{"formula": "Cs2NiMoSe4", "sg": "Fddd", "xc": "r2SCAN+rVV10", "energy of formation [eV/atom]": -0.95}